First-principles data

According to r2SCAN meta-GGA, the body-centred cubic W(110) / melt-quenched TaN / body-centred cubic W(110) structure with a TaN thickness near 5 Å (lowest-energy structure of 3 small-cell samples, stack written from bottom to top, close-packed directions parallel) (remark: a learned potential made the glass; the film has reacted with the leads) has a net Bader charge per area of the lower W of -0.4 e/nm², a net Bader charge per area of the TaN of -2.8 e/nm² and a net Bader charge per area of the upper W of 3.2 e/nm². According to r²SCAN+rVV10, the perovskite compound NdInO3 (SG Pnma, σ_ij = 0, pseudocubic a ≤ b ≤ c) (remark: this method missed its lab check) has a soft-mode frequency along a of 112 cm-1, a soft-mode frequency along b of 148 cm-1, a soft-mode frequency along c of 148 cm-1, a soft-mode share of the ionic permittivity along a of 0.28, a soft-mode share of the ionic permittivity along b of 0.20 and a soft-mode share of the ionic permittivity along c of 0.20. According to a collision-limit estimate on ωB97M(2)//PBE0-D3(BJ), the gas-phase reaction Zr(NMe2)4 → Zr(NMe2)3 + NMe2 (remark: not checked against measurements) has a log10 of an upper bound on the high-pressure rate constant in s⁻¹ (200 °C) of -21.4, a log10 of an upper bound on the high-pressure rate constant in s⁻¹ (300 °C) of -14.3 and a log10 of an upper bound on the high-pressure rate constant in s⁻¹ (400 °C) of -9.3. According to rev-vdW-DF2, the elementary step Ir(CH2CHCH2)* + O* → Ir(CH2CCH2)* + OH* on Ir(211) (remark: this method puts whole depositions too far uphill) has a reaction energy (each species adsorbed separately) of 0.11 eV.